We ran DFT-r2SCAN on Ti3GeO8 [C222, No. 21] and found that its rms displacement along one axis at 0 K (Ti) is 0.038 Å, its rms displacement along one axis at 0 K (Ge) is 0.034 Å and its rms displacement along one axis at 0 K (O) is 0.055 Å. When ScCo2IrB [P4/mmm] is calculated with DFT-r2SCAN, the field gradient Vzz (Ir) is -25.6 ×10²¹ V/m², the field gradient's asymmetry (Ir) is 0.00, the quadrupole coupling size (Ir) is 506 MHz and the highest NQR line (Ir) is 253 MHz. When Ca2CrNi3P4 [P-4m2] is calculated with r2SCAN+SOC, the orbital moments (spins along c, Cr) is -0.018 μB and the orbital moments (spins along a, Cr) is 0.001 μB. We ran DFT-r2SCAN on Ba3LuRuIrO9 [P6_3mc, No. 186] and found that its field gradient's asymmetry (Ru) is 0.15. When Rh2AuZn3 [Cmmm, No. 65] is calculated with DFT-r2SCAN, the field gradient Vzz (Au) is 24.0 ×10²¹ V/m², the field gradient's asymmetry (Au) is 0.27, the quadrupole coupling size (Au) is 318 MHz and the highest NQR line (Au) is 161 MHz. We ran r2SCAN+SOC on Cs3TlMn2Cl8 [P-3m1, No. 164] and found that its orbital moments (spins along c, Mn) is 0.004 μB and its orbital moments (spins along a, Mn) is 0.006 μB. When Nb3Fe8Pt [R3m] is calculated with r2SCAN+SOC, the magnetic anisotropy constant is -2.05 MJ/m³ and the magnetic anisotropy energy is -0.26 meV per magnetic atom. We ran DFT-r2SCAN on PdPtSi [Pnma, No. 62] and found that its field gradient Vzz (Pt) is -4.55 ×10²¹ V/m² and its field gradient's asymmetry (Pt) is 0.22. When C12H8BrF3N2O3 [P-1] is calculated with r2SCAN+rVV10 shifted to the HSE06 gap, the Abbe number is 6.8. We ran DFT-r2SCAN on the Mössbauer signal from 193Ir nuclei in Na4Pd3IrO8 [C2/m, No. 12] and found that its quadrupole splitting (Ir) is -5.23 mm/s, its field gradient Vzz (Ir) is -33.3 ×10²¹ V/m² and its field gradient's asymmetry (Ir) is 0.33. We ran HSE06+SOC on electron carriers in Aurivillius-phase BaBi2Nb2O9 and found that its highest power factor over relaxation time (with a coefficient of at least 100 microvolt per K, 300 K) is 11 ×10¹⁰ W/(m K² s). We ran r2SCAN+SOC on NbCoAs [Pnma, No. 62] and found that its magnetic anisotropy constant is 0.55 MJ/m³, its magnetic anisotropy energy is 0.14 meV per magnetic atom, its magnetic anisotropy field is 6.0 T, its magnetic hardness parameter is 3.64 and its bound on the energy product is 10 kJ/m³. We ran DFT-HSE06 on Na3Fe2Br8 [C2/m, No. 12] and found that its sizes of the largest moments within atomic spheres (Fe) is 4.05 μB and its sizes of the largest moments within atomic spheres (Br) is 0.16 μB. We ran DFT-r2SCAN on Cu3Au8Al2 [Cmmm, No. 65] and found that its field gradient's asymmetry (Al) is 0.28. We ran DFT-HSE06 on a silicon antisite on the copper site in wurtzite-stannite Cu2HgSiSe4 and found that its transition level above valence band (+3/+1) is 0.23 eV and its transition level below conduction band (+3/+1) is 0.81 eV. When a substitutional manganese impurity at the arsenic site in As2TeSe2 [C2/m, No. 12] (site 4i at 0.3 0 0.86, in the growth that favours it most) is calculated with r2SCAN+rVV10 with HSE06 band edges (remark: further charges may be stable), the formation energy with Fermi level in mid gap is 0.18 eV.